Simulation summary

We ran r2SCAN on Sn2Pb3CGe4 [Imm2] and found that its enthalpy of formation is 0.45 eV atom⁻¹.
We ran PBEsol on SnVSe4 [Pc] and found that its mean bond length between the Sn site and its 7 nearest neighbours is 3.022 Å.
When Nd3NiGaS7 [P63] is calculated with PBE, the cell volume per atom is 21.9 Å³ per atom.
We ran mBJ on CO$_8$Si$_2$Sn [Imm2] (remark: doubtful) and found that its hole effective mass (harmonic mean over directions) is 1.892 m₀.
When N$_2$NbZr [P4/mmm] is calculated with PBE, the computed E$_g$ is 0.00 eV.
When Cl$_8$HfSn [P2] (-4.5% [100] uniaxial strain) is calculated with PBE+D3(BJ), the E$_{strained}$ − E$_{unstrained}$ is 6.267 meV per atom and the uniaxial stress (tension positive) is -1.476 GPa.
When WMoN2 [P3m1] (at 2 GPa) is calculated with PBEsol, the cell length a is 2.828 Å, the cell length c is 11.39 Å, the crystal density is 12.96 g/cc, the mean distance to the closest neighbouring atom is 2.142 Å, the shortest W–neighbor distance in the first coordination shell is 2.117 Å and the maximum first-shell W–neighbour separation r$_{max}$ is 2.224 Å.
When ordered W$_{0.375}$Mo$_{0.625}$N [P$\bar{6}$m2] is calculated with MACE-MPA-0 (machine-learned potential), the stiffness matrix element C44 is 205.6 GPa, the Poisson's ratio (Voigt–Reuss–Hill average) is 0.290, the longitudinal sound speed in the polycrystalline material is 7.873 km s⁻¹, the transverse acoustic velocity v$_T$ in polycrystalline form is 4.282 km s⁻¹ and the Debye temperature from elastic constants is 661.8 K.
We ran PBE on a 2D slab of BiInSe$_3$ and found that its computed E$_g$ is 1.16 eV.
When BrCl$_2$CsPb perovskite [P4/mmm] (uniaxial ε_[001] = +2.25%, ε$_⊥$ = 0) is calculated with PBEsol, the electron effective mass m* is 0.22 m₀.
We ran RPBE on matlockite (ClFPb) (-3% (001) biaxial strain) and found that its electron effective mass m* is 0.49 m₀.
When PbSiSe3 [R3m] is calculated with TPSS, the computed E$_g$ is 0.00 eV.